According to r²SCAN+rVV10, hexagonal HgMo₃Se₆ (space group P-6m2) has a net magnetic moment μ of 0.0 Bohr magnetons per atom.